Q: What does r²SCAN, of the electrons alone, at long wavelengths give for CsNaAc$_{2}$O$_{4}$ (space group P6$_{3}$/mmc, No. 194)?
A: The refractive index is 1.903 and the birefringence is 0.126.